First-principles data

- Ag₂HgGeS₂Se₂ [Fmm2]: PET-OMAD-S (machine-learned potential) VRH shear modulus G 14.27 GPa, VRH Young's modulus 39.51 GPa, VRH Poisson's ratio 0.384, polycrystalline longitudinal sound velocity 3.519 km/s, transverse wave speed cT in a polycrystalline solid 1.526 km/s, Debye temperature derived from elastic moduli 177.7 K